Calculations on the reaction O-H* + Ru(C6H6)(chd) → O-Ru(C6H6)(chd·H)* (Ru(C6H6)(chd) = (benzene)(1,3-cyclohexadiene)ruthenium) at a full inhibitor layer of bis(dimethylamino)dimethylsilane (bound by SiMe2(NMe2)2 + H* → SiC4H12N* + C2H7N; 2.1 per nm²), less one molecule per cell, on OH-terminated amorphous SiO2 (4.1 OH nm⁻²) (1.45 nm² surface unit cell, gas-phase pressure of 10 Pa) with transition-state theory on rev-vdW-DF2//r2SCAN+rVV10 (remark: not checked against measurements; from a constrained structure, not a true saddle; one patch of a glass that a learned potential made; the product can fall back, so it assumes a further step that takes 1 s; the reference layer relaxed to a lower form; the slab has a lower form; with estimated vibrations) yield a log10(r_net / s⁻¹) per site at 150 °C, competing reactions neglected of -16.4, a log10(r_net / s⁻¹) per site at 250 °C, competing reactions neglected of -15.1 and a log10(r_net / s⁻¹) per site at 350 °C, competing reactions neglected of -15.1.

Calculations on the reaction Ru(dmbd)(CO)3 → Ru(dmbd)(CO)2* + CO* (Ru(dmbd)(CO)3 = tricarbonyl(2,3-dimethylbutadiene)ruthenium) on clean Ru(0001) surface (1.01 nm² surface unit cell, gas-phase pressure of 10 Pa) with transition-state theory on rev-vdW-DF2//r2SCAN+rVV10 (remark: this method missed its lab check on sticking probabilities; an upper limit; no saddle was found) yield a log10(r_net / s⁻¹) per site at 150 °C, competing reactions neglected of 4.2, a log10(r_net / s⁻¹) per site at 250 °C, competing reactions neglected of 4.1, a log10(r_net / s⁻¹) per site at 350 °C, competing reactions neglected of 4.1 and a log10(r_net / s⁻¹) per site at 450 °C, competing reactions neglected of 4.1.